First-principles data

## amorphous InGaZnO₄, In atom (bonded to 5 O; 3.66 Å from the defect) at an O vacancy (charge +2; the missing O was bonded to 1 In and 3 Zn; nearest metals Zn at 2.2 Å, In at 2.2 Å, Zn at 2.4 Å, Zn at 2.5 Å and Zn at 3.3 Å)
r2SCAN meta-GGA results
remark: such values missed their lab check, which had only other elements; a learned potential made the glass; the sign means little, as η is near 1
quadrupole coupling C_Q of ¹¹⁵In: -197 MHz
field-gradient asymmetry η: 0.91